DFT-r2SCAN gives Sc₃P₂Te (P6₃/mmc, No. 194) a plasma energy (a) of 3.7 eV and a plasma energy (c) of 0.46 eV.
r2SCAN+rVV10 and r2SCAN gives K2NiF4-type Cs2CdCl4 (I4/mmm) an electron Frohlich coupling of 3.84, an electron polaron binding of 86 meV, an electron polaron mass of 1.3 m_e, a hole Frohlich coupling of 5.41, a hole polaron binding of 125 meV and a mean longitudinal polar phonon of 21 meV.
DFT-r2SCAN gives MnPdAs (P-62m) a theoretical band gap of 0.00 eV.
DFT-r2SCAN predicts that Ba₂TiOF₆ (Cc, No. 9) (remark: signs depend on the cell's orientation) has a Pockels coefficient (r42) of 2.28 pm/V, a Pockels coefficient (r23) of 2.20 pm/V, a Pockels coefficient (r21) of -2.00 pm/V and a Pockels coefficient (r62) of -1.63 pm/V.
r2SCAN+rVV10 predicts that Ba₂ZnS₃ (Pnma, No. 62) has a mean phonon frequency (Ba) of 92 cm-1, a mean phonon frequency (Zn) of 140 cm-1 and a mean phonon frequency (S) of 211 cm-1.
DFT-r2SCAN predicts that the Pb(4f) photoemission peak of Pb₄Zr₃TiO₁₂ (I4mm, No. 107) (reference: lead, in space group 225) has a binding energy from the valence band top of 136.70 eV, a binding energy shift of -0.20 eV, an initial state part of the shift of -1.75 eV and a screening part of the shift of 1.54 eV.
HSE06 with spin–orbit coupling gives electrons as charge carriers in Ba₂SrO₃ (Fddd, No. 70) a Seebeck coefficient at 900 K (doping 1e+18 per cm³) of -654 μV/K, a Seebeck coefficient at 900 K (doping 1e+19 per cm³) of -456 μV/K, a Seebeck coefficient at 900 K (doping 1e+20 per cm³) of -261 μV/K and a Seebeck coefficient at 900 K (doping 1e+21 per cm³) of -90 μV/K.
r2SCAN and r2SCAN+rVV10 gives In₂AlAsSe₃ (Cm, No. 8) a static permittivity of 10.9.
DFT-HSE06 predicts that electrons in HoAgSn (P63mc) has a Seebeck coefficient at 600 K (doping 1e+18 per cm³) of -20 μV/K, a Seebeck coefficient at 600 K (doping 1e+19 per cm³) of -20 μV/K, a Seebeck coefficient at 600 K (doping 1e+20 per cm³) of -21 μV/K and a Seebeck coefficient at 600 K (doping 1e+21 per cm³) of -23 μV/K.
DFT-r2SCAN gives RbIO₄ (I4₁/a, No. 88) a highest phonon frequency of 884 cm-1, a highest longitudinal phonon frequency at gamma of 884 cm-1, a mean phonon frequency of 316 cm-1, a Debye temperature of the mean phonon frequency of 606 K, a widest phonon gap of 476 cm-1 and a zero point energy of 58.8 meV/atom.
r2SCAN+U predicts that BaFe₂O₄ (Cmc2₁, No. 36) (for T = 300 K) has a frequency below which heat is carried (50%) of 41 cm-1 and a frequency below which heat is carried (90%) of 134 cm-1.
r2SCAN and r2SCAN+rVV10 gives ordered Mg₀.₅Hg₀.₅Se (Cm, No. 8) (remark: signs depend on the cell's orientation) a Pockels coefficient (r11) of 9.39 pm/V, a Pockels coefficient (r42) of -8.59 pm/V, a Pockels coefficient (r23) of -5.72 pm/V, a Pockels coefficient (r31) of -4.72 pm/V, a Pockels coefficient (r62) of -4.58 pm/V and a Pockels coefficient (r21) of -4.15 pm/V.
r2SCAN with spin–orbit coupling gives electrons as charge carriers in LiAlP₂S₆ (C2/c, No. 15) a Seebeck coefficient at 900 K (doping 1e+18 per cm³) of -718 μV/K, a Seebeck coefficient at 900 K (doping 1e+19 per cm³) of -520 μV/K, a Seebeck coefficient at 900 K (doping 1e+20 per cm³) of -321 μV/K and a Seebeck coefficient at 900 K (doping 1e+21 per cm³) of -126 μV/K.
DFT-r2SCAN predicts that ordered CaSe₀.₅S₀.₅ (P4/mmm, No. 123) has a rms displacement at 298 K (Ca, c) of 0.095 Å, a rms displacement at 298 K (Ca, perpendicular to c) of 0.094 Å, a rms displacement at 298 K (Se, c) of 0.085 Å, a rms displacement at 298 K (Se, perpendicular to c) of 0.085 Å, a rms displacement at 298 K (S, c) of 0.091 Å and a rms displacement at 298 K (S, perpendicular to c) of 0.092 Å.
DFT-r2SCAN predicts that Mg₂GeSiN₄ (Pmn2₁, No. 31) has an energy above hull of 55 meV/atom, a cohesive energy of 4.89 eV/atom and a density of 3.83 g/cm³.
DFT-r2SCAN predicts that the Ag 3d core level of Ag2ZnSiO4 (Pc) (reference: silver, in space group 225) has a binding energy from the valence band top of 366.74 eV, a binding energy shift of -1.56 eV, an initial state part of the shift of -3.23 eV and a screening part of the shift of 1.67 eV.